DFT results

monoclinic Pb3Se2Cl2 (C2/m)
functional: r2SCAN+rVV10
hole mass along the b-axis: 0.20 m0
m*_h,a: 0.54 m0
m_h* (⊥ ab plane): 5.1 m0

monoclinic PaS2Br2 (C2/m)
functional: r2SCAN+rVV10
hole mass along the b-axis: 2.1 m0
m*_h,a: 9.8 m0

SmErNCl3 (C2/m)
functional: r2SCAN+rVV10
hole mass along the b-axis: 0.75 m0

CaCuScTe3 (P21/m)
functional: r2SCAN+rVV10
hole mass along the b-axis: 0.19 m0
hole mass 15° off [101]: 1.1 m0
hole mass 6° off [10−1]: 3.3 m0